Calculated properties

- amorphous La45Si39Al16 oxide: HSE06 hybrid DFT (remark: a learned potential made the glass) theoretical Eg including tail states 5.660 eV
- amorphous Si67La14Sr14Sc5 oxynitride with 22% N: HSE06 hybrid DFT (remark: a learned potential made the glass) theoretical Eg including tail states 4.494 eV
- amorphous Si₀.₅₅Y₀.₃La₀.₁₅OxNy (N/(N+O) = 0.36): HSE06 hybrid DFT (remark: a learned potential made the glass) theoretical Eg including tail states 4.412 eV
- amorphous Al44Si40Ta16 oxynitride with 16% N: HSE06 hybrid DFT (remark: a learned potential made the glass) theoretical Eg including tail states 3.996 eV
- amorphous Sr₀.₆Si₀.₃₅Al₀.₀₅OxNy (N/(N+O) = 0.16): HSE06 hybrid DFT (remark: a learned potential made the glass) theoretical Eg including tail states 3.691 eV
- amorphous Si₀.₈₄Ta₀.₁₆OxNy (N/(N+O) = 0.26): HSE06 hybrid DFT (remark: a learned potential made the glass) theoretical Eg including tail states 3.480 eV
- amorphous Si₀.₇₅Mg₀.₁₆Sc₀.₀₉OxNy (N/(N+O) = 0.21): HSE06 hybrid DFT (remark: a learned potential made the glass) theoretical Eg including tail states 4.451 eV
- amorphous SiO₂-Y₂O₃ (25 mol% Y₂O₃, balance SiO₂): HSE06 hybrid DFT (remark: a learned potential made the glass) theoretical Eg including tail states 5.788 eV
- amorphous Al₀.₅₇Si₀.₃₈Ti₀.₀₅OxNy (N/(N+O) = 0.37): HSE06 hybrid DFT (remark: a learned potential made the glass) theoretical Eg including tail states 3.087 eV
- amorphous Y₂O₃/TiO₂-doped SiO₂ (14.9 mol% Y₂O₃ and 8 mol% TiO₂): HSE06 hybrid DFT (remark: a learned potential made the glass) theoretical Eg including tail states 5.104 eV
- amorphous Al₀.₆₅Si₀.₃₅OxNy (N/(N+O) = 0.34): r2SCAN meta-GGA (remark: a learned potential made the glass) theoretical Eg including tail states 3.405 eV
- amorphous Si₀.₅₃Y₀.₃₇Sc₀.₁OxNy (N/(N+O) = 0.15): HSE06 hybrid DFT (remark: a learned potential made the glass) theoretical Eg including tail states 4.834 eV
- amorphous La₂O₃-SiO₂-Al₂O₃ (29.6 mol% La₂O₃ and 18.5 mol% Al₂O₃, balance SiO₂): HSE06 hybrid DFT (remark: a learned potential made the glass) theoretical Eg including tail states 5.597 eV
- amorphous MgO-Al₂O₃-SiO₂ (22 mol% Al₂O₃ and 12.2 mol% SiO₂, balance MgO): HSE06 hybrid DFT (remark: a learned potential made the glass) theoretical Eg including tail states 4.889 eV
- amorphous Si95Ti5 oxide: HSE06 hybrid DFT (remark: a learned potential made the glass) theoretical Eg including tail states 5.724 eV
- amorphous SiO₂-La₂O₃-Al₂O₃ (29.5 mol% La₂O₃ and 7.5 mol% Al₂O₃, balance SiO₂): r2SCAN meta-GGA (remark: a learned potential made the glass) theoretical Eg including tail states 4.479 eV
- amorphous SiO₂-Y₂O₃-Al₂O₃ (23.8 mol% Y₂O₃ and 16.1 mol% Al₂O₃, balance SiO₂): HSE06 hybrid DFT (remark: a learned potential made the glass) theoretical Eg including tail states 5.842 eV
- amorphous Si₀.₈₉Al₀.₁₁OxNy (N/(N+O) = 0.26): HSE06 hybrid DFT (remark: a learned potential made the glass) theoretical Eg including tail states 4.786 eV
- amorphous Si₀.₉₁Mg₀.₀₉OxNy (N/(N+O) = 0.16): HSE06 hybrid DFT (remark: a learned potential made the glass) theoretical Eg including tail states 5.139 eV
- amorphous Mg₀.₅₉Si₀.₄₁OxNy (N/(N+O) = 0.12): HSE06 hybrid DFT (remark: a learned potential made the glass) theoretical Eg including tail states 4.281 eV
- amorphous Si₀.₅Mg₀.₄Ti₀.₁OxNy (N/(N+O) = 0.22): HSE06 hybrid DFT (remark: a learned potential made the glass) theoretical Eg including tail states 3.640 eV
- amorphous La₂O₃/Al₂O₃-doped SiO₂ (8.1 mol% La₂O₃ and 7.5 mol% Al₂O₃): r2SCAN meta-GGA (remark: a learned potential made the glass) theoretical Eg including tail states 4.400 eV
- amorphous Si₀.₈₁Sc₀.₁₉O₁.₉₀₅: HSE06 hybrid DFT (remark: a learned potential made the glass) theoretical Eg including tail states 5.778 eV
- amorphous Al36Si36Ta28 oxide: HSE06 hybrid DFT (remark: a learned potential made the glass) theoretical Eg including tail states 5.123 eV